Formula  Space group  Case  Method  Remark  Computed VBM–CBM gap [eV]  measured
K2Cd2Cl3I3  P-4m2  -  HSE06 hybrid DFT  -  2.0  -
MnMoN<sub>2</sub>  P-6m2, #187  at 9 GPa  HSEsol  -  0.0  -
coesite (SiO<sub>2</sub>)  -  -  GGA-PBEsol  -  5.6  SiO2 (phase not stated): band gap = 9.0 eV (indirect)
double perovskite Ba2CoMoO6  -  (001) in-plane biaxial strain of -2%  r2SCAN meta-GGA  doubtful: the gap is so narrow that the bands may be crossed or inverted  0.0  -